Simulation summary

HISS+SOC gives the (100) surface of tetragonal BiCaO2I (I4mm) (6.0-Å-thick slab) a theoretical bandgap energy of 1.4 eV.
GGA-PBEsol gives the (100) surface of Sr2Ti2AsSbOF2 (I4mm) (6.1 Å film) a γ_surf of 1.1 J m-2.
HSE06 gives triclinic Sn4CdZn3As6Sb2 (P1) (remark: doubtful: it includes the strain energy of another functional's geometry) a Cd2Sn2As3Sb–Zn2Sn2As3Sb mixing energy (C2 endmembers as reference) of 5.591 meV atom⁻¹.
SevenNet-l3i5 (machine-learned potential) predicts that a neutral lithium interstitial (Li_i) in orthorhombic AlSc5N6 (Cmmm) (relative to the pure elements, supercell of 24 atoms) has a defect formation enthalpy ΔHf of 2.4 eV.
PET-OMat-S (machine-learned potential) gives the (100) surface of tetragonal Ga2In3Te3Se2 (I4/mmm) (6.2-Å-thick slab) a γ_surf of 0.2 J m-2.
TASK gives the (010) surface of monoclinic CdMg2Te3 (Cc) (20.5-Å-thick slab) a theoretical minimum vertical band gap of 3.506 eV.
r²SCAN predicts that a neutral titanium vacancy defect (VTi) (site 1 of 3) in monoclinic PtTi3Si4 (Pm) (32-atom supercell) has an average DOS within approximately ±0.4 eV of the Fermi level of 0.518 states/eV per atom.
AM05 predicts that monoclinic Ga2LaAg3O6 (C2/m) has a theoretical bandgap energy of 1.0 eV.
r²SCAN predicts that Heusler AlCo2Zr has an average DOS within approximately ±0.4 eV of the Fermi level of 0.426 states/eV per atom, a spin polarisation in the vicinity of the Fermi level of 59.37 % and a maximum local spin moment of 0.798 μ_B.
r²SCAN predicts that a neutral H vacancy in LiF2H (R-3m) (32-atom cell) has a net spin magnetic moment per cell of 1 μ_B and a maximum local spin moment of 0.452 μ_B.
MS1 predicts that a boron dopant on a nitrogen site (BN) (next to 4 Ti and 2 Zr) in tetragonal ordered Zr0.25Ti0.75N (I4/mmm) (1/16 substitution) (remark: doubtful: it includes the strain energy of another functional's geometry) has a substitution energy E_sub of 2.4 eV.
HSE06 predicts that the (010) surface of Hf2ZrTiN2 (Amm2) (11.2 Å film) (remark: doubtful: it includes the strain energy of another functional's geometry) has a γ_surf of 2.4 J m-2.
LDA gives CuGaSn2O6 (R3) an average DOS within approximately ±0.4 eV of the Fermi level of 0.656 states/eV per atom.
r²SCAN predicts that the (100) surface of tetragonal In4SbTe3 (I4/mmm) (15.3-Å-thick slab) has a mean nearest-neighbor separation of 3.030 Å, a z_max − z_min of the slab's atomic positions of 12.93 Å and a shortest interatomic contact of 2.937 Å.
GGA-PBEsol gives tetragonal CdNa2GeO4 (I-4) an enthalpy of formation of -1.6 eV/atom.
GGA-PBEsol predicts that Sn substituting for Bi in BiTaO4 (Pnc2) (1 in 4) has a substitution energy E_sub of 0.4 eV.
HSE06 gives monoclinic MnTi2Se6 (C2/m) a theoretical bandgap energy of 0.0 eV.
HISS gives the (110) surface of orthorhombic ordered Cd0.75Hg0.25O (Pmn2_1) (9.6-Å-thick slab) a VBM depth below vacuum of 7.2 eV.
PET-OMat-S (machine-learned potential) gives Zr substituting for Hf (6-fold site) in Hf5IrGa2 (Fmmm) (1 in 20) a substitution energy E_sub of -0.1 eV.
GGA-PBEsol gives the (001) surface of monoclinic Nb2Ti5 (C2/c) (8.0-Å-thick slab) an average DOS within approximately ±0.2 eV of the Fermi level of 1.496 states/eV per atom.
r2SCAN+rVV10 gives the (110) surface of Ti2CrIr (Fm-3m) (8.6 Å film) a total magnetic moment per atom of 0.5 μB per atom.
r2SCAN+SOC predicts that the (11-20) surface of rhombohedral ordered SrMg0.5Zn0.5 (R3m) (4.7-Å-thick slab) (remark: doubtful: it includes the strain energy of another functional's geometry) has a γ_surf of 0.5 J m-2.
LDA predicts that B6AlInSb6As2 (Fmm2) (remark: doubtful: it includes the strain energy of another functional's geometry) has a B3AlSb3As–B3InSb3As mixing energy (Pmm2 endmembers as reference) of 2.444 meV atom⁻¹.
HSE06 predicts that Pt substituting for Sn in rutile SnO2 (P42/mnm) (1 in 8) has a theoretical largest energy gap near the Fermi level of 2.706 eV and a theoretical energy of the lowest unoccupied state relative to the highest occupied state of 2.706 eV. Experimentally, undoped SnO2 (P42/mnm) has a band gap of 3.5 eV (approximate).